DFT results

PbZn₄S₂Se₃ (R3m)
functional: DFT-HSE06
calculated smallest direct gap: 1.927 eV

CaMgSeS (Amm2), -2.4% uniaxial deformation along [010]
functional: DFT-PBEsol
wavenumber of the lowest-lying optical phonon at the Brillouin zone centre (negative if imaginary): -89.92 cm⁻¹